First-principles data

With r2SCAN+rVV10, we obtain for NiMnS4 (C2/m) a total magnetic moment per atom of 0.00 μ_B/atom.
Calculations on the (010) surface plane of K2Ca(SO4)2·H2O (P21/m) (terminated by K over 2 O) with r2SCAN yield a surface energy γ of 0.33 J/m².
With r2SCAN with HSE06 band edges, we obtain for a N-on-O antisite in Hf3O3N2 (Cm) (site 2a: 0.17 0 0.87) (remark: further charges may be stable) an unpaired-electron count n_unp at a net charge of 0 of 1 and an unpaired-electron count n_unp at a net charge of -1 of 0.00.
With HSE06, we obtain for interstitial S in Sc2S3 (C2/m) (remark: further charges may be stable) a (2+/0) defect level above the top of the valence band of 0.27 eV and a (2+/0) defect level below the bottom of the conduction band of 1.64 eV.